First-principles data

NiAgIn4 (I422) was studied in PBEsol (remark: doubtful: it includes the strain energy of another functional's geometry), where its energy of mixing from AgIn2 and NiIn2 in the I4/mcm structure equals 46.12 meV/atom.